First-principles data

CuAgTeO (P4/nmm), (100) facet, 7.5 Å thick by PBEsol (remark: doubtful: this method may have relaxed the cell to another structure than the given one) → surface energy γ 0.27 J/m^2
BeK$_{4}$P$_{2}$ (R$\bar{3}$m), (11$\bar{2}$0) facet, 8.3 Å thick by PBEsol → surface energy γ 0.36 J/m^2
Sn$_{3}$La$_{4}$Sr$_{2}$O$_{2}$ (I4/mmm), (101) facet, 4.8 Å thick by r2SCAN+rVV10 → surface energy γ 0.82 J/m^2
VCrFeSi (F-43m), (110) surface, 8.0 Å film by PBEsol → surface energy γ 2.71 J/m^2
WTa$_{10}$ (C2/m), (100) facet, 11.7 Å thick by HSE06 (remark: doubtful: it includes the strain energy of another functional's geometry) → surface energy γ 2.88 J/m^2
WNiO$_{4}$ (P2$_{1}$/c), (010) facet, 4.7 Å thick by PET-OMat-S (machine-learned potential) → surface energy γ 0.77 J/m^2
GaYb (Pm$\bar{3}$m), (110) facet, 5.0 Å thick by MS-PBEl (remark: doubtful: it includes the strain energy of another functional's geometry) → surface energy γ 0.79 J/m^2
Ga3AlPAs3 (P3m1), (11-20) surface, 4.0 Å film by AM05 (remark: doubtful: it includes the strain energy of another functional's geometry) → surface energy γ 0.54 J/m^2
ZrPdSn (Pnma), (010) surface, 6.8 Å film by MACE-MPA-0 (machine-learned potential) (remark: doubtful) → surface energy γ 1.31 J/m^2
Mo$_{2}$TaTi (Cmcm), (010) facet, 8.9 Å thick by PET-OMAD-S (machine-learned potential) → surface energy γ 2.56 J/m^2
Mg3Zn2 (Immm), (100) surface, 6.6 Å film by HSE03 (remark: doubtful: it includes the strain energy of another functional's geometry) → surface energy γ 0.79 J/m^2
CuRh$_{3}$ (I4/mmm), (100) facet, 7.5 Å thick by PBEsol → surface energy γ 2.53 J/m^2
AuAg4Al (Cmmm), (010) surface, 6.3 Å film by HSE06 (remark: doubtful: it includes the strain energy of another functional's geometry) → surface energy γ 0.99 J/m^2
Hf2Pt3 (I4/mmm), (001) surface, 14.6 Å film by r2SCAN → surface energy γ 2.19 J/m^2
ZnAgPO$_{4}$ (I$\bar{4}$), (100) facet, 10.2 Å thick by r2SCAN+rVV10 → surface energy γ 0.77 J/m^2
PdRhIr (P$\bar{3}$m1), (10$\bar{1}$0) facet, 7.0 Å thick by PBEsol → surface energy γ 2.62 J/m^2